Simulation summary

C_3≡Si• defect near the interface of SiO2 on the polar faces of 4H-SiC, 0.8 Å into the 4H-SiC from interface 1, the Si face, (0001), of 4H-SiC against SiO2, total charge 0, reaction: Si-Cl + H2O → Si-OH + HCl; DFT (r2SCAN) (remark: one path at one site in one model; an end point may not be fully relaxed; not checked against measurements); forward reaction barrier 1.52 eV
Si-O• centre near the interface of SiO2 on Si(001), model 2, 3.4 Å into the amorphous SiO2 from interface 2, total charge 0, reaction: O-H + H′2 → O-H′ + HH′; RPBE (remark: one path at one site in one model; the same calculation in HSE06 missed its lab check); forward reaction barrier 2.44 eV; E_a,rev 2.48 eV; reaction energy ΔE_r (E_FS − E_IS) -0.04 eV